{"compound": "SeZr3(001) surface", "space_group": "P42/n", "system": "terminated by Se (out of ZrSe), with Zr (out of ZrSe) and Zr beneath", "method": "r2SCAN", "work function [eV]": 3.49}
{"compound": "ThNi2Si2", "space_group": "I4/mmm", "system": "(001) surface, ending in Th over Si", "method": "r2SCAN", "work function [eV]": 2.67}
{"compound": "Nb2Co21B6", "space_group": "Fm-3m", "system": "(100) surface, ending in B over 2 Nb", "method": "r2SCAN", "work function [eV]": 3.55}
{"compound": "Ba2Rh3IrGe4", "space_group": "P-4m2", "system": "(101) surface, ending in half a plane of Ba over 2 Rh", "method": "r2SCAN", "work function [eV]": 2.58}
{"compound": "Y4C7", "space_group": "P21/c", "system": "(010) surface, ending in C over Y", "method": "r2SCAN", "work function [eV]": 4.63}
{"compound": "orthorhombic SRO(010) surface", "system": "SrO-terminated, with O beneath", "method": "r2SCAN", "work function [eV]": 2.05, "measured": "SrRuO3 (Pnma): work function 5.3 eV (approximate value)"}
{"compound": "As2Ba3P4Sr3(11-20) surface", "space_group": "P-62m", "system": "terminated by half a plane of Sr, with 2 Sr beneath", "method": "r2SCAN+rVV10", "work function [eV]": 2.06}
{"compound": "Mo6S4Se4Sr(100) surface", "space_group": "P1", "system": "Sr-terminated, with S beneath", "method": "r2SCAN", "work function [eV]": 2.69}